GGA-PBE run on ScAgOS in I-4m2, on the lattice of ErAgOS finished: calculated minimum direct energy gap = 1.261 eV